h-boron nitride, Be at the B position, at the measured lattice, charge 0, spin 1/2, about C2v symmetry, nucleus: B with 3 N at 1.44 to 1.45 Å, 1.44 Å from the atom with the most spin, mean of 2 alike
functional: HSE06
remark: in a test radical the isotropic part was over 25% off the all-electron value
smallest-magnitude ¹¹B A-tensor principal component: -10.9 MHz
boron-11 HFC principal value (second largest in magnitude): -17.2 MHz
largest-magnitude principal value of A(¹¹B): -19.7 MHz
core contribution to A$_{iso}$(¹¹B): 2.62 MHz